formula; space group; case; theory; remark; result
Pb2Be2MgS5; C2/m; (100) surface, 19.3 Å film; r²SCAN; -; electron affinity 4.84 eV
rhombohedral Al4C3; R-3m; (11-20) surface, 6.7 Å film; PBE; -; theoretical smallest direct gap 1.659 eV
BiSbAsPO10; P1; -; r²SCAN; doubtful: it includes the strain energy of another functional's geometry; energy of mixing from BiSbAs2O10 and BiSbP2O10 in the P-1 structure 6.410 meV/atom
BiSb3Te6; -; I substituting for Te (site 5 of 6) in a sheet, 1 in 12; PBEsol; -; "lattice constant a 4.271 Å; lattice constant b 7.550 Å; height between the outermost atoms 7.548 Å; mean distance from the doped site to its 3 nearest neighbours 3.234 Å; change in area per atom 2.496 %"